Computed values

crystal & space group & method & remark & GH [GPa] & E_Hill [GPa] & Γ-point frequency of the computational cell's topmost phonon branch [cm-1] & Fe5Pt3Ni4–Mn5Pt3Ni4 mixing energy (Pm endmembers as reference) [meV atom⁻¹] & Poisson's ratio νH in the Hill approximation & longitudinal sound velocity vl (polycrystalline) [km s⁻¹] \\
\hline
monoclinic Mn3Fe2Pt3Ni4 & No. 6 & PET-OMat-S (machine-learned potential) & not the ground state & 109.1 & 258.1 & 264.2 & 7.617 & 0.183 & 4.718 \\